Calculated properties

According to DFT (PBE), the (010) surface of BaH2 (space group Pnma) (4.1 Å film) (remark: doubtful: it includes the strain energy of another functional's geometry) has a γ_surf of 0.4 J/m².
According to DFT (PBE), a Ni3Sn(100) slab (space group Pmmn) (8.5 Å thin film) has a γ_surf of 1.4 J/m².
According to DFT (r2SCAN), the (010) surface of Sc2Pt3Si2 (space group Pbam) (8.7 Å film) has a γ_surf of 1.9 J/m².
According to PET-MAD-S 1.6 (machine-learned potential), a hcp Ag(0001) slab (space group P63/mmc) (9.5 Å thin film) has a γ_surf of 0.9 J/m². Measurements on Ag (Fm-3m) find a mean surface energy of 1.14 J/m² (crystal-vapour).
According to PET-MAD-S 1.6 (machine-learned potential), a LaCuOS(11-20) slab (space group P-6m2) (8.0 Å thin film) has a γ_surf of 0.3 J/m².
At the EAM (force field) level, a MgAg2(001) slab (space group Cmcm) (4.8 Å thin film) shows a γ_surf of 0.7 J/m².
At the LDA (VWN) level, the (100) surface of MgPb (space group Pmma) (16.0 Å film) (remark: doubtful: it includes the strain energy of another functional's geometry) shows a γ_surf of 0.5 J/m².
According to DFT (r2SCAN), an In3P2As(100) slab (space group I4/mmm) (5.9 Å thin film) has a γ_surf of 0.8 J/m².
At the DFT (PBEsol) level, an ordered Ta0.5Nb0.5C(11-20) slab (space group P-6m2) (5.6 Å thin film) shows a γ_surf of 2.3 J/m².
At the RPBE level, an ordered NiGe0.5Si0.5(110) slab (space group Pmm2) (4.6 Å thin film) (remark: doubtful: it includes the strain energy of another functional's geometry) shows a γ_surf of 0.6 J/m².
At the DFT (r2SCAN) level, a SrCu2Sb2(100) slab (space group P4/nmm) (4.5 Å thin film) shows a γ_surf of 0.6 J/m².
At the DFT (LDA) level, the (100) surface of FeCl2 (space group P42/mnm) (14.9 Å film) (remark: not the ground state) shows a γ_surf of 0.3 J/m².
At the PET-OMAD-S (machine-learned potential) level, an orthorhombic BaF2(001) slab (4.0 Å thin film) shows a γ_surf of 0.4 J/m². Experimentally, BaF2 (Fm-3m) has a surface energy of 0.28 J/m² (experimental).
At the MACE-MPA-0 (machine-learned potential) level, an ordered Sc0.5In0.5N(11-20) slab (space group R-3m) (6.5 Å thin film) shows a γ_surf of 1.6 J/m².
At the revPBE level, a PtNiSi2(100) slab (space group Pmn21) (3.5 Å thin film) (remark: doubtful: it includes the strain energy of another functional's geometry) shows a γ_surf of 1.4 J/m².
At the DFT (PBE) level, a Si3Ge2C3(110) slab (space group Fmm2) (4.7 Å thin film) (remark: doubtful: it includes the strain energy of another functional's geometry) shows a γ_surf of 1.2 J/m².